r2SCAN+rVV10 predicts that CaFe2O4-type La₂BaO₄ has a net magnetic moment μ of 0.00 μB/atom. r2SCAN predicts that GaIrCe in P4/nmm has a net magnetic moment μ of 0.42 μB/atom. r2SCAN+rVV10 gives Sn₂HfOF₆ in P1̄ a net magnetic moment μ of 0.00 μB/atom. r2SCAN+rVV10 predicts that CaSrLi₂H₆ in Fm3̄m has a net magnetic moment μ of 0.00 μB/atom.